Calculated properties

Q: What does rev-vdW-DF2 give for Si3H (P-3m1)?
A: The lowest optical-branch frequency at the BZ center (negative for an imaginary mode) is 75.58 cm-1.